At the optB88-vdW on rev-vdW-DF2 geometries level, an ordered monolayer of the phosphonic acid C12H11O3P (R-PO(OH)2 → RPO3H* + ½ H2, R = biphenyl-4-yl) on bare Cu(100) (4.51 molecules per nm², 2 per cell) (remark: this kind of calculation missed its lab check; such changes were mostly too negative; noisy by about 0.05 eV) shows a change in work function on coating of -1.68 eV.

According to optB88-vdW on rev-vdW-DF2 geometries, an ordered monolayer of the thiol C11H24OS (R-SH → RS* + ½ H2, R = 11-hydroxyundecyl) on bare Mo(110) (4.09 molecules per nm², 2 per cell) (remark: this kind of calculation missed its lab check; such changes were mostly too negative; noisy by about 0.05 eV) has a change in work function on coating of -3.05 eV.